Q: What does r²SCAN with HSE06 band edges give for a substitutional aluminum impurity at the zirconium site (AlZr) in Sr6CaZr(BO3)6 (R-3) (remark: further charges may be stable)?
A: The E_ZPL (electron capture, initial charge 0) is 4.54 eV, the relaxation energy E_rel (electron capture, initial charge 0) is 1.40 eV, the mean phonon energy of the q → q − 1 electron-capture transition with q = 0 is 79 meV, the lower bound to the Huang-Rhys S factor for electron capture at a centre in charge state 0 is 17.8, the classical energy barrier to non-radiative electron capture by the defect in charge state 0 is 1.75 eV and the emission peak energy for radiative electron capture in charge state 0 is 3.14 eV.

Q: What does r²SCAN+rVV10 give for Sr6ZnN (C2/m)?
A: The E_form is -0.25 eV atom⁻¹.

Q: What does r²SCAN with HSE06 band edges give for antisite copper on the palladium sublattice (CuPd) in BiCuPdSe3 (P212121) (remark: further charges may be stable)?
A: The no. of unpaired e⁻ (charge 0) is 1 and the no. of unpaired e⁻ (charge -1) is 0.00.

Q: What does r²SCAN+U give for the (100) facet of FeTiTaO6 (P42nm) (top layer 3 O, then FeTiTa)?
A: The energy of occupied surface states above the valence band maximum is 0.18 eV and the mean tensile surface stress (τ_11 + τ_22)/2 is 0.3 N/m.

Task: estimate the r²SCAN with HSE06 band edges result for Ni on In's site in BaIn2O4 (P21/m) (site 2e at 0.84 0.25 0.89).
Answer: PL FWHM (300 K, hole capture, initial charge -1) 0.59 eV

Task: estimate the DFT (r2SCAN) result for the (021) surface of Cu3VTe2Se2 (Cmm2) (ending in V over Se).
Answer: work function Φ 4.39 eV

Task: estimate the r²SCAN+rVV10 with HSE06 band edges result for a substitutional iron impurity at the bismuth site (FeBi) in Bi2TeS2 (R3m) (site 3a at 0 0 0).
Answer: acceptor ionization energy (-1/0) 0.88 eV and (-1/0) charge transition level below the CBM 0.27 eV

Q: What does r²SCAN with HSE06 band edges give for a vacant oxygen site (VO) in wurtzite BeO (P63mc) (in the growth that favours it most) (remark: further charges may be stable)?
A: The midgap formation energy is 2.03 eV.